First-principles data

Calculations on an O atom (neighbours Ga at 1.83 Å (which has 4 O), Ga at 1.88 Å (3 O), In at 2.09 Å (5 O); 3.16 Å from the defect) at an O vacancy (charge +1; the missing O was bonded to 2 Ga and 2 Zn; nearest metals Ga at 1.7 Å, Zn at 2.1 Å, Zn at 2.3 Å, Ga at 2.6 Å and Zn at 3.5 Å) in a-InGaZnO4 (low density, 5.24 g/cc) with LAK on r2SCAN geometries (remark: not checked against measurements; a learned potential made the glass; the structure isn't a minimum in HSE06; this form is never the stable one in HSE06) yield a ¹⁷O a_iso of -38.9 MHz, a smallest-magnitude principal component of the oxygen-17 hyperfine interaction of -30.7 MHz, an intermediate-magnitude principal value of the ¹⁷O hyperfine tensor of -30.7 MHz and a principal value of A(¹⁷O) with the largest magnitude of -55.3 MHz.